Computed values

Task: estimate the PBEsol result for a neutral Ni vacancy (next to 6 Ge, 4 Ni and 1 Pt) in PdNi5PtGe4 (P3m1) (33-atom cell, from the pure elements).
Answer: formation energy E_f 0.85 eV

Q: What does PBEsol give for In-site Cd (Cd_In) (next to 4 P) in In2Ga2P3As (Cm, No. 8) (1 in 8)?
A: The computed max. energy gap near EF is 0.376 eV and the computed energy separation between the highest filled and lowest empty states is 0.000 eV.

Q: What does LDA give for a (100)-oriented HfNb2Si2 surface (P4/mbm, No. 127) (3.4 Å film)?
A: The electron work function is 4.42 eV.

Task: estimate the PBEsol result for Ti2Ni2Al (P4/mbm, No. 127).
Answer: E_form -0.53 eV/atom